Simulation summary

Compound  Space group  System  Method  Remark  Result
Mg2ZnS3  P63/mcm  -  HSE06+BSE  -  real part of the complex refractive index at 589 nm with excitonic effects 2.524
Cd2Pb3S2Te3  R3m  on the lattice of Cd2Hg3S2Te3  r2SCAN meta-GGA  -  lowest zone-center optical phonon frequency (negative if imaginary) -30.17 cm⁻¹
Ta3NbAs4Se4  Pm  -  r²SCAN+rVV10  -  N(E) within ~0.4 eV of E_F 0.501 states/eV per atom
tetragonal NaRb5O2Te  P4/mmm, tetragonal  -  HSE06 hybrid DFT  -  heat of formation -0.98 eV atom⁻¹
orthorhombic Si6C3SnGe2  Fmm2, orthorhombic  -  DFT-LDA  doubtful: it includes the strain energy of another functional's geometry  ΔE_mix vs. Fmm2 Si2CSn and Fmm2 Si2CGe -1.467 meV/atom
tetragonal InAlO2  I4mm, tetragonal  -  DFT (PBEsol)  without LO-TO splitting  ω_max(Γ) 619 cm⁻¹
monoclinic Zn2F3I  Cm, monoclinic  -  r²SCAN+D3(BJ)  -  calculated direct band gap 3.535 eV
hexagonal Ti5Mg  P-6m2, hexagonal  at p = 15 GPa  HSE06 hybrid DFT  without LO-TO splitting  ω_max(Γ) 347 cm⁻¹
Al2Ga2TeSe2S  Pm  -  rVV10  -  electron effective mass 0.26 m₀
monoclinic SnGeSi2O8  P2/m, monoclinic  -  DFT-LDA  -  calculated band gap 2.38 eV
orthorhombic MgAgLa2  Amm2, orthorhombic  -  MS-PBEl  -  average volume per atom 29.1 Å3/atom
monoclinic Al2Se5  C2/m, monoclinic  -  SevenNet-0+D3(BJ) (machine-learned potential)  -  incompressibility 26 GPa
YTlSSe  P-6m2  -1.2% uniaxial strain along [0001]  DFT (PBEsol)  -  average volume per atom 26.2 Å3/atom
tetragonal SrNa2SiO4  I-42m, tetragonal  -  SOGGA11  doubtful: it relaxed to a cell whose proportions differ from the given one's by over 8%  electron effective mass 0.55 m₀
tetragonal Pt2PdFe  P4/mmm, tetragonal  -  PET-OMat-S (machine-learned potential)  -  lowest zone-center optical phonon frequency (negative if imaginary) 100.9 cm⁻¹
tetragonal AlW  P4/mmm, tetragonal  -  DFT-LDA  -  lowest zone-center optical phonon frequency (negative if imaginary) 194.8 cm⁻¹
CrB-type YGe  -  uniaxially strained by -2.4% along [100]  optB88-vdW  without LO-TO splitting  ω_max(Γ) 202 cm⁻¹
tetragonal Al4GaRhSc  P4/mmm, tetragonal  -  HSE06 hybrid DFT  -  average volume per atom 16.8 Å3/atom
hexagonal SnAgNi2  P63/mmc, hexagonal  in the unit cell of Ni2InSn  HSE06 hybrid DFT  -  N(E) within ~0.2 eV of E_F 0.456 states/eV per atom
tetragonal Zn3Mg3S4Se2  P4mm, tetragonal  -  DFT (PBEsol)  -  lowest zone-center optical phonon frequency (negative if imaginary) -85.94 cm⁻¹
Mg2SnSiP4  I-4  -  DFT-LDA  -  heat of formation -0.36 eV atom⁻¹
hydrogen bromide phase III  -  at p = 1 GPa  HSE06+D3  -  maximum distance from H to its first-shell neighbors 1.443 angstrom; volumetric strain -15.03 %
tetragonal Ga2Sc2YN5  I4/mmm, tetragonal  -  SevenNet-0 (machine-learned potential)  -  heat of formation -1.10 eV atom⁻¹
tetragonal TlZnCsH4  I4mm, tetragonal  -  DSH  -  calculated direct band gap 3.850 eV